Calculated properties

GeSb2Te4 (space group Pbam), Te_i×, relative to the pure elements, supercell of 28 atoms; SOGGA (remark: doubtful: it includes the strain energy of another functional's geometry); E_form -0.13 eV
Li5NBr2 (space group Immm), neutral Br-on-N antisite, 40-atom cell; PBEsol; calculated largest spacing between adjacent energy levels near the Fermi level 1.970 eV; calculated HOMO-LUMO energy gap ΔE_HL 0.000 eV
W2As3 (space group C2/m), Co substituting for W (6-fold site), 1 in 12; HSE03; electronic DOS in a window of about ±0.4 eV centered on the Fermi energy 0.281 states/eV per atom
Hf2WSi3C6 (space group P3m1), V_C× (site 3 of 6), periodic cell with 36 atoms; r2SCAN; average outward displacement of the defect's nearest neighbors -0.148 Å; largest displacement magnitude among host-lattice atoms 0.161 Å
Tl3NbO4 (space group Imm2), Pb_Tl (3-fold site), substituted fraction x = 1/12; r2SCAN; lattice constant a 6.165 Å; lattice constant b 8.355 Å; c-axis lattice parameter 6.617 Å; average bond length at the dopant site (3 nearest neighbors) 2.275 Å; change in average atomic volume -0.538 %
InGaZnO4 (space group R3m), Nb_In, substituted fraction x = 1/4; r2SCAN+rVV10 (remark: doubtful: the moment doesn't fit the electron count, so bands are partly filled on this k-mesh); total spin magnetic moment of the cell 1.514 μB; largest atomic spin magnetic moment 0.854 μB
Ni6CuGe (space group P-6m2), He_i×, relative to the pure elements, supercell of 24 atoms; N12 (remark: doubtful: it includes the strain energy of another functional's geometry); E_form 4.14 eV
Cd3Hg3SeTe5 (space group P3m1); SG4; formation enthalpy -0.23 eV per atom